Simulation summary

With DFT (r2SCAN), we obtain for aluminum nitride a strongest Raman line efficiency of 37 ×10⁻⁹ per cm per sr and a total Raman efficiency of 81 ×10⁻⁹ per cm per sr.

With DFT (r2SCAN), we obtain for 6H-ZnSe in P63mc a strongest Raman line efficiency of 8.0 ×10⁻⁹ per cm per sr and a total Raman efficiency of 26 ×10⁻⁹ per cm per sr.

Calculations on zinc oxide in P6_3mc with DFT (r2SCAN) yield a strongest Raman line efficiency of 6.6 ×10⁻⁹ per cm per sr and a total Raman efficiency of 18 ×10⁻⁹ per cm per sr.